Calculated properties

crystal, system, method, remark, thermochemical onset at 0 K [eV]
the gas-phase ion-pair formation e⁻ + Ti(NMe2)(OH) → Ti(OH)⁻ + NMe2⁺ (rearranged) + e⁻, -, PBE0-D3(BJ)//ωB97X-D3(BJ), not checked against measurements, 8.74
gas-phase dissociative ionization e⁻ + Cr(CO)5(NCMe) → Cr(CO)5⁺ + MeCN + 2 e⁻, NCMe: acetonitrile, B2GP-PLYP-D3(BJ)//ωB97X-D3(BJ), not checked against measurements; the double hybrid and the other functionals disagree; a ground state's spin is unsure, 10.42
gas-phase dissociative electron attachment e⁻ + TePh2 → TePh + Ph⁻, -, B2GP-PLYP-D3(BJ)//ωB97X-D3(BJ), not checked against measurements, 1.72
the gas-phase dissociative ionization e⁻ + CrO2(OiPr)2 → CrO(OiPr)2 + O⁺ + 2 e⁻, -, PBE0-D3(BJ)//ωB97X-D3(BJ), not checked against measurements; the double hybrid and the other functionals disagree, 18.03
gas-phase dissociative ionization e⁻ + SbMe2(OSiMe3) → SbMe2 + OSiMe3⁺ (rearranged) + 2 e⁻, -, r²SCAN-D4//ωB97X-D3(BJ), not checked against measurements, 9.66
gas-phase dissociative ionization e⁻ + MoF5(SMe) → MoF5 + SMe⁺ (rearranged) + 2 e⁻, -, PBE0-D3(BJ)//ωB97X-D3(BJ), not checked against measurements, 9.33
gas-phase dissociative ionization e⁻ + Al(NMe2)2 → Al(NMe2) + NMe2⁺ (rearranged) + 2 e⁻, -, ωB97M-V//ωB97X-D3(BJ), not checked against measurements, 7.55
gas-phase dissociative electron attachment e⁻ + FeCpMe(CO)2 → FeCp(CO)2 + CH3⁻, -, B2GP-PLYP-D3(BJ)//ωB97X-D3(BJ), not checked against measurements; spin-contaminated, 2.14
gas-phase ion-pair formation e⁻ + Sb(NMe2) → Sb⁻ + NMe2⁺ (rearranged) + e⁻, -, PBE0-D3(BJ)//ωB97X-D3(BJ), not checked against measurements; a ground state's spin is unsure, 6.69
gas-phase ion-pair formation e⁻ + Te(OH)(OtBu) → Te(OtBu)⁺ + OH⁻ + e⁻, -, ωB97M-V//ωB97X-D3(BJ), not checked against measurements, 9.08
gas-phase dissociative electron attachment e⁻ + Se(NH2)(OtBu) → Se(NH2) + OtBu⁻, -, B2GP-PLYP-D3(BJ)//ωB97X-D3(BJ), not checked against measurements, 0.48
gas-phase ion-pair formation e⁻ + MnCp(CO)(OH2) → Mn(CO)(OH2)⁺ + Cp⁻ + e⁻, -, B2GP-PLYP-D3(BJ)//ωB97X-D3(BJ), not checked against measurements; a ground state's spin is unsure; spin-contaminated, 7.07
"process La(OAc)₃(g) + e⁻ → La(OAc)₂(g) + OAc⁺(g, rearranged) + 2e⁻", -, PBE0-D3(BJ)//ωB97X-D3(BJ), not checked against measurements, 13.59
dissociative electron capture by GaCl₂(NC₄H₈) in the gas phase giving GaCl₂ + NC₄H₈⁻, ligand: pyrrolidino, CCSD(T)//ωB97X-D3(BJ), not checked against measurements, 2.68
gas-phase DEA reaction SeH(NiPr₂) + e⁻ → Se(NiPr₂)⁻ + H, -, CCSD(T)//ωB97X-D3(BJ), not checked against measurements, 1.25
gas-phase dissociative electron attachment e⁻ + In(NH2)(NHtBu)2 → In(NHtBu)2⁻ + NH2, -, ωB97M-V//ωB97X-D3(BJ), not checked against measurements, 1.12
the gas-phase ion-pair formation e⁻ + Te(NH2)(OtBu) → Te(NH2)⁻ + OtBu⁺ (rearranged) + e⁻, -, CCSD(T)//ωB97X-D3(BJ), not checked against measurements, 6.82
the gas-phase dissociative ionization e⁻ + VH(NHMe)3 → V(NHMe)3⁺ + H + 2 e⁻, -, B2GP-PLYP-D3(BJ)//ωB97X-D3(BJ), not checked against measurements, 8.44
gas-phase dissociative ionization e⁻ + Mn(OH)(Me-amd) → Mn(Me-amd) + OH⁺ + 2 e⁻, "Me-amd: N,N'-dimethylacetamidinato", B2GP-PLYP-D3(BJ)//ωB97X-D3(BJ), not checked against measurements, 17.35
gas-phase ion-pair formation e⁻ + MoO(NMe2)2 → MoO(NMe2)⁻ + NMe2⁺ (rearranged) + e⁻, -, PBE0-D3(BJ)//ωB97X-D3(BJ), not checked against measurements, 8.33
the gas-phase ion-pair formation e⁻ + As(SMe)3 → As(SMe)2⁺ + SMe⁻ + e⁻, -, r²SCAN-D4//ωB97X-D3(BJ), not checked against measurements, 7.39
gas-phase dissociative ionization e⁻ + Zr(OMe)4(OMe2) → Zr(OMe)4 + Me2O⁺ + 2 e⁻, -, PBE0-D3(BJ)//ωB97X-D3(BJ), not checked against measurements, 9.96
gas-phase electron-impact dissociative ionization SeCl(NiPr₂) + e⁻ → Cl⁺ + Se(NiPr₂) + 2e⁻, -, CCSD(T)//ωB97X-D3(BJ), not checked against measurements, 15.39
MoCl₅⁺ + SH + 2e⁻ channel in electron ionization of gas-phase MoCl₅(SH), -, CCSD(T)//ωB97X-D3(BJ), not checked against measurements; some of this molecule's thresholds have a large triples correction, 10.01
the gas-phase dissociative electron attachment e⁻ + Co(iPr-amd)2 → Co(iPr-amd) + iPr-amd⁻, "iPr-amd: N,N'-diisopropylacetamidinato", r²SCAN-D4//ωB97X-D3(BJ), not checked against measurements, 2.32
gas-phase dissociative electron attachment e⁻ + NbCl5(PMe3) → NbCl5⁻ + PMe3, -, r²SCAN-D4//ωB97X-D3(BJ), not checked against measurements, -1.69
the gas-phase dissociative electron attachment e⁻ + MoO2(NH2)(iPr-amd) → MoO2(iPr-amd)⁻ + NH2, "iPr-amd: N,N'-diisopropylacetamidinato", B2GP-PLYP-D3(BJ)//ωB97X-D3(BJ), not checked against measurements, 1.96
the gas-phase dissociative ionization e⁻ + Sc(NH2)(NEtMe)2 → Sc(NEtMe)2⁺ (rearranged) + NH2 + 2 e⁻, -, ωB97M-V//ωB97X-D3(BJ), not checked against measurements, 9.18
gas-phase dissociative electron attachment e⁻ + W(CO)5(NMe3) → W(CO)5⁻ + NMe3, -, PBE0-D3(BJ)//ωB97X-D3(BJ), not checked against measurements, -0.73
gas-phase ion-pair formation e⁻ + NbCl5(OMe2) → NbCl5⁻ + Me2O⁺ + e⁻, -, PBE0-D3(BJ)//ωB97X-D3(BJ), not checked against measurements, 7.12
gas-phase dissociative ionization e⁻ + CrCp(CO)(NO) → CrCp(CO)⁺ + NO + 2 e⁻, -, ωB97M-V//ωB97X-D3(BJ), not checked against measurements; spin-contaminated, 8.45
gas-phase dissociative ionization e⁻ + SeMe(NHtBu) → Se(NHtBu)⁺ + CH3 + 2 e⁻, -, ωB97M-V//ωB97X-D3(BJ), not checked against measurements, 10.04